{"formula": "Rb2Hg2IrO6", "sg": "P-1", "xc": "DFT (r2SCAN)", "net magnetic moment μ [μ_B/atom]": 0.00}
{"formula": "Sc3O3N", "sg": "P21/m", "xc": "DFT (r2SCAN)", "effective mass of electrons [mₑ]": 0.49}
{"formula": "BaZnAm2S5", "sg": "I4/mcm", "xc": "DFT (r2SCAN)", "Vzz(Ba) [×10²¹ V/m²]": -2.62, "Ba-site field-gradient asymmetry parameter": 0.00, "Ba quadrupolar coupling constant CQ (absolute value) [MHz]": 15.0, "max. NQR freq. (Ba) [MHz]": 7.49, "Vzz(Zn) [×10²¹ V/m²]": -2.91, "Zn-site field-gradient asymmetry parameter": 0.00}
{"formula": "C6H6N4O3Pb", "sg": "P21/c", "xc": "r2SCAN+rVV10", "Vzz(Pb) [×10²¹ V/m²]": 7.59, "Pb-site field-gradient asymmetry parameter": 0.60}
{"formula": "Sr2InAlSe5", "sg": "Cmc21", "xc": "r2SCAN+rVV10", "volume [Å^3/atom]": 26.1}
{"formula": "ordered CoAs0.5P0.5", "sg": "Pmc21", "xc": "DFT (r2SCAN)", "volume [Å^3/atom]": 12.3}
{"formula": "LaMgAgAl", "sg": "F-43m", "xc": "DFT (r2SCAN)", "number of electrons in occupied 3p states per Al atom": 2.5, "EF-referenced center of mass of the occupied Al 3p partial DOS [eV]": -1.77}
{"formula": "AgZn2Ga", "sg": "R3m", "xc": "DFT (r2SCAN)", "width of the hyperbolic region [eV]": 0.00, "average interband dielectric loss factor ε″ over the 800–2500 nm band": 59}
{"formula": "C7H17Br2MnNO4", "sg": "P21", "xc": "hybrid DFT (HSE06)", "calculated band gap [eV]": 5.11}
{"formula": "HfZnAl", "sg": "P63/mmc", "xc": "DFT (r2SCAN)", "plasma energy [eV]": 4.47, "RMS Fermi velocity [×10⁵ m/s]": 6.66, "electrical resistivity times electron MFP [×10⁻¹⁶ Ω m²]": 17.1, "minimum plasma frequency [eV]": 3.26, "maximum plasma energy ħω_p [eV]": 6.21, "ρλ product along the best axis [×10⁻¹⁶ Ω m²]": 9.95}
{"formula": "CdCr2SeS3", "sg": "Imm2", "xc": "DFT (r2SCAN)", "net magnetic moment μ [μ_B/atom]": 0.86}
{"formula": "Sr2NiIrO6", "sg": "P1", "xc": "r2SCAN+U", "bulk modulus B0 [GPa]": 151}
{"formula": "Cu2ZnMnS4", "sg": "I-42m", "xc": "DFT (r2SCAN)", "average Bader charge of Cu [e]": 0.65, "average Bader charge of Zn [e]": 0.95, "average Bader charge of Mn [e]": 1.24, "average Bader charge of S [e]": -0.87}
{"formula": "CaInSnBi", "sg": "Pmmm", "xc": "r2SCAN+rVV10", "C_abs/V of a small sphere in water (400–700 nm) [μm²/μm³]": 14, "C_abs/V of a small sphere in water (700–1350 nm) [μm²/μm³]": 2.6}
{"formula": "CuAu6Zn", "sg": "P4/mmm", "xc": "DFT (r2SCAN)", "reflectivity at 450 nm [%]": 46, "reflectivity at 550 nm [%]": 59, "reflectivity at 633 nm [%]": 84, "reflectivity at 650 nm [%]": 86}
{"formula": "Rb2NaInBr6", "sg": "I4/m", "xc": "hybrid DFT (HSE06)", "calculated band gap [eV]": 3.51}